DFT results

Q: What does r2SCAN meta-GGA give for a (110)-oriented TiCo₂Mn surface (Fm3̄m, cubic) (film 6.0 angstroms in thickness) (remark: doubtful: it includes the strain energy of another functional's geometry)?
A: The specific surface energy is 2.60 J/m².

Q: What does DFT (PBE) give for a 2D slab of TiSnPtSe₆ (Cm, monoclinic) (2L)?
A: The electron affinity χ is 4.87 eV.

Q: What does PW91 give for a (100)-oriented NbIrSi surface (Pnma, orthorhombic) (film 12.8 angstroms in thickness)?
A: The mean density of states in a window of roughly ±0.2 eV centred on E_F is 0.442 states/eV per atom.

Q: What does rev-vdW-DF2 give for a C(N) center in TaNbN₂ (P6̄, hexagonal) (substitution level 1/18) (remark: doubtful: it includes the strain energy of another functional's geometry)?
A: The energy of substitution is 1.68 eV.

Q: What does DFT (PBEsol) give for a (112̄0)-oriented HfMoN₂ surface (P6̄m2, hexagonal) (film 5.5 angstroms in thickness)?
A: The theoretical bandgap energy is 0.00 eV.

Q: What does DFT-LDA give for a (010)-oriented alpha-HGaO₂ surface (Pnma, orthorhombic) (film 4.5 angstroms in thickness) (remark: doubtful: it includes the strain energy of another functional's geometry)?
A: The specific surface energy is 1.61 J/m².

Task: estimate the DFT (PBE) result for TaSiC₂ (P6₃mc, hexagonal).
Answer: mean density of states in a window of roughly ±0.4 eV centred on E_F 0.276 states/eV per atom

Task: estimate the DFT (PBEsol) result for B substituting for N (site 1 of 2) in Hf5C2N3 (C2/m) (1 in 9).
Answer: mean density of states in a window of roughly ±0.4 eV centred on E_F 0.216 states/eV per atom